pristine Cu(111), reaction AlEt3 → AlEt2* + Et* (AlEt3 = triethylaluminium) at a full inhibitor layer of aniline (bound by aniline → C6H6N* + ½ H2; 5.4 per nm²), less one molecule per cell,, 1.48 nm² cell by optB88-vdW//r2SCAN+rVV10 (remark: not checked against measurements; from a constrained structure, not a true saddle) → transition-state energy (relative to the separated reactants) 2.69 eV, activation barrier (from the adsorbed state) 3.58 eV, shift of the transition-state energy by the inhibitor (inhibited less uninhibited surface, each at its best site) 3.61 eV